| crystal | symmetry | functional | volume [Å³ per atom] |
|---|---|---|---|
| thallium hexafluoroaluminate | Fm-3m | r2SCAN | 17.4 |